Computed values

Within r2SCAN+rVV10, a neutral Ca atom on In's site in adsorbate-free InN(10-10) (1.61 nm² simulation cell) is found to have a Bader charge of the Ca atom (in the top atomic layer) of 1.53 e, a Bader charge of the Ca atom (in the second atomic layer) of 1.48 e, a Bader charge of the Ca atom (in the third atomic layer) of 1.47 e, a Bader charge of the Ca atom (in the fourth atomic layer) of 1.48 e and a Bader charge of the Ca atom (in the sixth atomic layer) of 1.47 e.